| crystal | space group | system | experiment | functional | remark | result |
|---|---|---|---|---|---|---|
| PbCu2SiSe2Te2 | C2 | - | - | r2SCAN+rVV10 | doubtful | effective mass of electrons 0.27 m₀ |
| scheelite-type BaMoO4 | I41/a | +0.75% biaxial strain in the (001) plane | - | vdW-DF3-opt1 | - | E(ε) − E(0) 0.550 meV atom⁻¹; avg. in-plane stress (+ = tension) 0.810 GPa |
| ordered LuCl1.5I1.5 | P-6 | keeping the La2Cl3I3 lattice | - | SG4 | - | mean clamped-ion dielectric constant 4.872; mean long-wavelength refractive index 2.207; linear birefringence (e-ray index minus o-ray index) 0.098 |
| CaSe3 (calcium selenide) | Cmcm | - | - | hybrid DFT (HSE06) | - | hole effective mass m_h* harmonically averaged over directions 0.355 m₀ |
| NiGaO3 | P63/mmc | -0.5% biaxial strain in the (11-20) plane | - | rev-vdW-DF2 | - | magnetization M 0.20 μB/atom |
| MgZnPb2Br8 (magnesium zinc lead bromide) | C2/m | -3% strain applied along the [010] axis | - | HSE06+D3(BJ) | - | computed electronic band gap 3.23 eV |
| VCo3Al2 | P4/mmm | +2.4% uniaxial strain along [001] | - | DFT-PBEsol | - | mean atomic volume 11.5 Å³/atom |
| BiSb3Te6 | Pm | - | Bi0.5Sb1.5Te3 (alloy, R-3m): bulk modulus 43.7 GPa (initial sample before powdering, 4 mass% excess Te, ultrasonic) | PET-OMAD-S+D3(BJ) (machine-learned potential) | - | incompressibility 47 GPa |
| FeSbS | Pmn21 | - | - | WC | doubtful: it includes the strain energy of another functional's geometry | E_f -0.36 eV atom⁻¹ |
| V6N (vanadium nitride) | P-31m | - | - | DFT-PBEsol | without LO-TO splitting | maximum zone-center phonon frequency (no LO-TO splitting) 696 cm^-1 |
| KGaSbH | R3m | - | - | DFT (r2SCAN) | - | mean atomic volume 25.6 Å³/atom |
| Mg2NiZn3 | R-3m | - | - | PET-OMat-S (machine-learned potential) | - | stiffness matrix element C44 52.73 GPa; Voigt-Reuss-Hill Poisson ratio ν_VRH 0.237; aggregate compressional wave velocity V_P 5.179 km s⁻¹; aggregate shear-wave velocity V_S 3.039 km s⁻¹; Θ_D (elastic) 402.7 K |
| HfNH | F-43m | - | - | B1WC | - | mean atomic volume 9.9 Å³/atom |
| Pt2Pd2Hg intermetallic | Immm | - | - | PET-OMat-S (machine-learned potential) | without LO-TO splitting | maximum zone-center phonon frequency (no LO-TO splitting) 173 cm^-1 |
| ordered In0.25Ga0.75Sb | P-4m2 | - | - | DFT (r2SCAN) | - | wavenumber of the lowest-lying optical phonon at the Brillouin zone centre (negative if imaginary) 41.72 cm^-1; Tr(κ_L)/3 at room temperature 16.12 W/(m K); in-plane (⊥ c) lattice thermal conductivity at room temperature 17.57 W/(m K); lattice thermal conductivity parallel to c (300 K) 13.24 W/(m K); average lattice thermal conductivity of the isotopically pure crystal at room temperature 16.33 W/(m K) |
| Ga3AlPN3 | Pm | - | - | SG4 | - | mean atomic volume 13.0 Å³/atom |
| HgZnTe2 | I-42d | at 4.5 GPa | - | N12 | - | mean atomic volume 28.9 Å³/atom |
| CdCu2Zn2Se5 | R3m | - | - | DFT-PBEsol | - | E_f -0.38 eV atom⁻¹ |
| MgSbTe2Br | C2/m | - | - | PET-OMat-S (machine-learned potential) | without LO-TO splitting | maximum zone-center phonon frequency (no LO-TO splitting) 235 cm^-1 |
| GeSn2Te3 | P-3m1 | - | - | PET-OMat-S (machine-learned potential) | - | E_f -0.22 eV atom⁻¹ |
| InGa3Te3S | P3m1 | at 0.5 GPa | - | rVV10 | - | wavenumber of the lowest-lying optical phonon at the Brillouin zone centre (negative if imaginary) 19.11 cm^-1 |
| Li2PbGeTe4 | I-42m | - | - | DFT (r2SCAN) | without LO-TO splitting | maximum zone-center phonon frequency (no LO-TO splitting) 335 cm^-1 |
| Mn2RhIn | F-43m | - | - | DFT (r2SCAN) | not the ground state | density of states N(E) averaged over approximately E_F ± 0.2 eV 0.312 states/eV per atom; mean Fermi velocity ⟨v_F⟩ 6.558 10⁵ m/s; spin polarization around the Fermi energy 31.73 %; maximum local spin moment 4.065 μB |
| BaMg5P4 | P-3m1 | - | - | r2SCAN+SOC | - | effective mass of electrons 0.45 m₀ |